Simulation summary

Task: estimate the RPBE on rescaled r2SCAN geometries result for a free-standing 0.75 nm diameter [111] nanowire of CoSi [P213] (32 atoms per repeat, as Co16Si16) (remark: partly reconstructed from the ideal cut; a lower magnetic state may have been missed).
Answer: DOS at E<sub>F</sub> 0.868 states/(eV atom)

Q: What does DD-r2SCAN give for a silicon–hydrogen defect pair (Si<sub>In</sub>–H<sub>i</sub>) in CuAu-I ordered InGaAs<sub>2</sub> (atomically ordered alloy, global-minimum geometry for each charge state q) (remark: the pair may not be bound; not checked against measurements)?
A: The relaxation volume (charge state +2, electron reservoir at the VBM) is 3.3 Å³, the relaxation volume at charge +2, Fermi level at the bottom of the conduction band is 35.2 Å³, the formation energy shift per percent of tensile biaxial (001) strain, q = +2, at E<sub>F</sub> = E<sub>V</sub> is -104 meV/%, the min ∂E<sub>form</sub>/∂ε for uniaxial stress along tetragonal [100], tension positive, minimum taken over orientations, charge state q = +2, ε<sub>F</sub> = VBM is -69 meV/% and the max. dE_f/dε over orientations (uniaxial stress ∥ [100], tetragonal cell, tensile ε > 0, q = +2, E<sub>F</sub> = E<sub>VBM</sub>) is -34 meV/%.

Q: What does CCSD(T)//ωB97X-D3(BJ) give for the gas-phase dissociative electron attachment e⁻ + InMe2(OH) → InMe(OH) + CH3⁻ (remark: not checked against measurements)?
A: The thermodynamic energy threshold E<sub>thr</sub> at 0 K is 2.59 eV.

Task: estimate the RPBE//rev-vdW-DF2 result for the reaction Ru(chd)(CO)* → Ru(CO)* + chd* on Ru/Si-terminated CsCl-type RuSi(110) (chd: 1,3-cyclohexadiene) (remark: the path may rise further; only an estimate, as no saddle converged).
Answer: activation energy from the adsorbed reactant 1.67 eV